Calculated properties

lead cobalt tungstate (10-1) (space group No. 12), outermost layer 2 O, subsurface O, from the bulk band edges by r2SCAN+U => ionization potential 5.92 eV
Ca3AlN3 (space group P21/c), (100) surface, ending in Ca over Ca and N, from the bulk band edges by hybrid DFT (HSE06) => ionization potential 2.71 eV
Cu2InGaTe2Se2 (space group C2), (20-1) surface, ending in CuInSe2 over Te, from the bulk band edges by hybrid DFT (HSE06) => ionization potential 5.27 eV
diantimony tritelluride (20-1) (space group No. 12), outermost layer Te, subsurface Sb, from the bulk band edges by r2SCAN+rVV10 => ionization potential 4.60 eV
CoSi3P3 (100) (space group No. 4), outermost layer a half-occupied layer of Si, subsurface P, from the bulk band edges by DFT (r2SCAN) => ionization potential 5.62 eV
Sr2SnGeTe4 (space group P2/m), (001) surface, ending in half a plane of SnGe over 2 Te, from the bulk band edges by hybrid DFT (HSE06) => ionization potential 4.86 eV
B20 ruthenium monosilicide (111), outermost layer a half-occupied layer of Ru, subsurface Si, from the bulk band edges by DFT (r2SCAN) => ionization potential 4.91 eV
Sr2NBr (space group R-3m), (10-11) surface, ending in half a plane of Br over Sr, from the bulk band edges by hybrid DFT (HSE06) => ionization potential 3.92 eV
Cu2Al2TeS3 (20-1) (space group No. 5), outermost layer S, subsurface Al, from the bulk band edges by hybrid DFT (HSE06) => ionization potential 6.17 eV
Rb2UO2Cl4·2H2O (1-10) (space group No. 2), outermost layer O, subsurface H, from the bulk band edges by DFT (r2SCAN) => ionization potential 7.18 eV
GaBr2 (space group Pnna), (100) surface, ending in Ga over half a plane of Br and 2 Br, from the bulk band edges by hybrid DFT (HSE06) => ionization potential 6.52 eV
CoMnV4O12 (010) (space group No. 1), outermost layer O (out of VO), subsurface V (out of VO) and O, from the bulk band edges by hybrid DFT (HSE06) => ionization potential 8.26 eV
LiInNb3Cl9 (001) (space group No. 2), outermost layer In, subsurface Cl, from the bulk band edges by DFT (r2SCAN) => ionization potential 5.08 eV
La4Ti5Si4O22 (space group C2/m), (010) surface, ending in half a plane of Ti2O12 over La4Ti3Si4O10, from the bulk band edges by r2SCAN+U => ionization potential 4.08 eV
CaLaFeSbO6 (1-11) (space group No. 1), outermost layer a half-occupied layer of O, subsurface FeSb, from the bulk band edges by r2SCAN+U => ionization potential 4.52 eV
Zr2Ru3Sb2 (01-12) (space group No. 160), outermost layer a half-occupied layer of Ru, subsurface 2 Zr, from the bulk band edges by hybrid DFT (HSE06) => ionization potential 3.45 eV
CuPt-ordered InAs0.5P0.5 (11-20), outermost layer In2AsP, subsurface In2AsP, from the bulk band edges by hybrid DFT (HSE06) => ionization potential 5.30 eV
NiRhF6 (space group R-3), (01-12) surface, ending in half a plane of F over 2 F and NiRh, from the bulk band edges by hybrid DFT (HSE06) => ionization potential 9.80 eV
AgInS2 (space group Pna21), (010) surface, ending in AgInS2 over AgInS2, from the bulk band edges by DFT (r2SCAN) => ionization potential 5.97 eV
bismuth orthoniobate (110) (space group No. 36), outermost layer O, subsurface Bi, O and O, from the bulk band edges by DFT (r2SCAN) => ionization potential 6.54 eV
calcium zirconium phosphate (0001) (space group No. 148), outermost layer Zr, subsurface 3 O, from the bulk band edges by DFT (r2SCAN) => ionization potential 7.72 eV
chromium sesquioxide (10-11) (space group No. 167), outermost layer O, subsurface Cr, O and Cr, from the bulk band edges by r2SCAN+U => ionization potential 6.29 eV
LiSrP3O9 (001) (space group No. 2), outermost layer O, subsurface O and Sr, from the bulk band edges by hybrid DFT (HSE06) => ionization potential 9.08 eV
iron(II) pyroborate (01-1) (space group No. 2), outermost layer O, subsurface Fe, from the bulk band edges by r2SCAN+U => ionization potential 5.16 eV